DFT results

Task: estimate the PET-OMAD-S (machine-learned potential) result for Cu2InAlO4 (C2/m, #12).
Answer: K0 152 GPa

Q: What does PET-MAD-S 1.6+D3(BJ) (machine-learned potential) give for In4BP3Sb2 (Cm, #8)?
A: The K0 is 65 GPa.

Task: estimate the PBEsol result for HfZr2BC (C2/c, #15) (remark: doubtful: it relaxed to a cell whose proportions differ from the given one's by over 8%).
Answer: K0 155 GPa

Task: estimate the r2SCAN result for Zr2N (P42/mnm, #136).
Answer: K0 184 GPa

Task: estimate the PBEsol result for In2Al2As3Bi (Pmm2, #25).
Answer: K0 56 GPa

Q: What does PET-OMAD-S (machine-learned potential) give for RuGe (Pm-3m, #221)?
A: The K0 is 218 GPa.

Task: estimate the PBEsol result for Ir4Cu5Pd (P2/m, #10).
Answer: K0 243 GPa

Task: estimate the PET-OMat-S (machine-learned potential) result for Ca2CoNi2 (C2/m, #12) (remark: not the ground state).
Answer: K0 63 GPa